First-principles data

Calculations on the reaction CNC(CH2)NC* → CH2CNC* + CN* on Ru(0001) with rev-vdW-DF2 yield a N-C distance in the transition state (breaking bond) of 2.01 Å, a magnitude of the transition state's imaginary frequency (rigid slab) of 378 cm-1, a net Bader charge on the adsorbate in the transition state of -1.42 e and a zero-point correction to the forward barrier of -0.09 eV.
Calculations on CH3N(C)CH(ads) → CH3NC(ads) + CH(ads) on W(110) with rev-vdW-DF2 yield a N-C distance in the transition state (breaking bond) of 1.88 Å, a magnitude of the transition state's imaginary frequency (rigid slab) of 502 cm-1, a net Bader charge on the adsorbate in the transition state of -1.67 e and a zero-point correction to the forward barrier of -0.11 eV.